compound; system; theory; result
clean Ru(0001); "(diisopropylamino)silane adsorbed on a full inhibitor layer of butanethiol (bound by BuSH → C4H9S* + ½ H2; 5.7 per nm²), less one molecule per cell,, cell footprint 1.57 nm²"; r²SCAN+rVV10; "shortest H···H distance between the molecule and an inhibitor 2.30 Å; height of the precursor's Si relative to the undisturbed layer's topmost non-H atom 1.4 Å; net QTAIM (Bader) charge of the adsorbed species 0.00 e"
bare TiN(100); "(2,4-dimethylpentadienyl)(ethylcyclopentadienyl)ruthenium adsorbed on a full inhibitor layer of butanal (bound by butanal → C4H7O* + ½ H2; 5.6 per nm²), 1.78 nm² cell"; r²SCAN+rVV10; "shortest H···H distance between the molecule and an inhibitor 2.16 Å; height of the precursor's Ru relative to the undisturbed layer's topmost non-H atom 1.8 Å; net QTAIM (Bader) charge of the adsorbed species 0.00 e"